Calculated properties

VSnS4 (P2/c), freestanding sheet, 1L
functional: r2SCAN+D3(BJ)
conduction band minimum below the vacuum level: 6.09 eV

Co7Ge3Si (P3m1), copper-on-cobalt substitution (next to 6 Co, 2 Ge and 3 Si), 1 out of 21
functional: r2SCAN+rVV10
remark: doubtful: the cells may differ in a second way, such as a distortion that only some of them made, so their differences needn't come from the stated change
electronic DOS in a window of about ±0.4 eV centered on the Fermi energy: 0.668 states/eV per atom
spin polarization near the Fermi level: -33.59 %

CoNiCu3 (R3m)
functional: GGA-PBEsol
electronic DOS in a window of about ±0.2 eV centered on the Fermi energy: 0.797 states/eV per atom
spin polarization near the Fermi level: -40.09 %
maximum site-projected spin moment: 1.563 μ_B

ordered Ga0.125Al0.875P0.875As0.125 (Cm), neutral interstitial hydrogen atom, calculated in a cell of 32 atoms
functional: HSE
calculated largest energy gap near the Fermi level: 1.284 eV
calculated gap between the highest occupied and lowest unoccupied levels: 0.000 eV